DFT results

| Formula | Symmetry | System | Functional | Remark | Result |
|---|---|---|---|---|---|
| β-silicon carbide | - | substitutional In on the Si site (In_Si), charge state -1, free-carrier scattering neglected | PBEsol (partly with r2SCAN force constants) + T-matrix and Boltzmann transport | the same calculation in r2SCAN missed its lab check on dopants that give free carriers; the defect's scattering is probably a little low; may not be converged in the phonon mesh; rough, as it's largely extrapolated to long waves; from a small supercell, whose images affect the defect strongly | lattice thermal conductivity at 300 K for a defect concentration of 1 × 10²¹ cm⁻³ 65.1 W/(m·K) |
| zinc-blende boron phosphide | F-43m, #216 | Cr interstitial (Cr_i), neutral point defects, number density 1·10²⁰ cm⁻³ | HSE06 (partly with r2SCAN force constants) + T-matrix and Boltzmann transport | the same calculation in r2SCAN missed its lab check; from a small supercell, whose images affect the defect strongly | κ_lat at 300 K with defect-induced IFC changes alone (defect mass set to zero) 254 W/(m·K) |
| α-aluminum oxide | - | Na interstitial (Na_i), q = +1, defect density 1×10²⁰ cm⁻³, without phonon-carrier scattering, orientational average | r2SCAN + T-matrix and Boltzmann transport | this method missed its lab check on dopants that give free carriers; the defect's scattering is probably a little low | κ_lat at 300 K with defect-induced IFC changes alone (defect mass set to zero) 34.3 W/(m·K) |
| zinc-blende InP | F-43m | As on P's site, neutral, 1e20 defects/cm³ | HSE06 (partly with r2SCAN force constants) + T-matrix and Boltzmann transport | the same calculation in r2SCAN missed its lab check | lattice thermal conductivity at 300 K with defect scattering from the mass difference only 54.0 W/(m·K); κ_L (300 K, defect IFC perturbation only) 67.8 W/(m·K) |
| rhombohedral indium gallium zinc oxide | R3m, #160 | substitutional F on the O site (F_O), ordered model, O site with 1 Ga and 3 Zn neighbors, q = +1, without phonon-carrier scattering, isotropic average | HSE06 (partly with r2SCAN force constants) + T-matrix and Boltzmann transport | the same calculation in r2SCAN missed its lab check on dopants that give free carriers; the defect's scattering is probably a little low; the real, disordered material conducts heat much less well | lattice thermal conductivity κ_L (300 K, 1e17 defects/cm³) 25.4 W/(m·K); phonon heat conductivity for 1 × 10¹⁸ defects per cubic centimetre at 300 K 25.3 W/(m·K); κ_ph (T = 300 K, n_def = 1 × 10¹⁹ cm⁻³) 24.9 W/(m·K); κ_L at 300 K with 1 × 10²⁰ defects/cm³ 22.0 W/(m·K); lattice thermal conductivity at 300 K for a defect concentration of 1 × 10²¹ cm⁻³ 14.7 W/(m·K) |
| alpha-gallium(III) oxide | R-3c, #167 | substitutional Mg on the Ga site (Mg_Ga), q = -1, without phonon-carrier scattering, orientational average | r2SCAN + T-matrix and Boltzmann transport | this method missed its lab check on dopants that give free carriers; the defect's scattering is probably a little low | lattice thermal conductivity κ_L (300 K, 1e17 defects/cm³) 16.3 W/(m·K); phonon heat conductivity for 1 × 10¹⁸ defects per cubic centimetre at 300 K 16.3 W/(m·K); κ_ph (T = 300 K, n_def = 1 × 10¹⁹ cm⁻³) 16.3 W/(m·K); κ_L at 300 K with 1 × 10²⁰ defects/cm³ 15.8 W/(m·K); lattice thermal conductivity at 300 K for a defect concentration of 1 × 10²¹ cm⁻³ 13.2 W/(m·K) |
| diamond (carbon) | - | substitutional Be atom (Be_C), net charge -2 per defect, number density 1 x 10^20/cm^3, scattering by free charge carriers excluded | PBEsol (partly with r2SCAN force constants) + T-matrix and Boltzmann transport | the same calculation in r2SCAN missed its lab check on dopants that give free carriers; from a small supercell, whose images affect the defect strongly | lattice contribution to thermal conductivity at 300 K including boundary scattering with L_b = 20 nm 72.1 W/(m·K); lattice contribution to thermal conductivity at 300 K including boundary scattering with L_b = 100 nm 239 W/(m·K); lattice contribution to thermal conductivity at 300 K including boundary scattering with L_b = 1000 nm 674 W/(m·K) |
| zinc-blende gallium arsenide | F-43m, #216 | N interstitial (N_i), net charge -1 per defect, number density 1 x 10^20/cm^3, scattering by free charge carriers excluded | HSE06 (partly with r2SCAN force constants) + T-matrix and Boltzmann transport | the same calculation in r2SCAN missed its lab check on dopants that give free carriers; the defect's scattering is probably a little low; from a small supercell, whose images affect the defect strongly; rough, as an atom is too loosely held to be harmonic | κ_lat at 300 K with defect-induced IFC changes alone (defect mass set to zero) 20.7 W/(m·K) |